First-principles data

r²SCAN predicts that interstitial F at the coincidence interface of Al3Sc(111) with Si-terminated 3C-SiC(111) (most stable interstitial site, one solute atom per 1.16 nm², matched at 4:13 surface cells, rotated by 13.9°, SiC strained by 4.1% and 4.1%) (remark: not checked against measurements; an idealized interface, with no sites tried inside the SiC) has an energy change on segregation from an interstitial site in bulk Al3Sc (negative if energetically favourable) of -1.10 eV.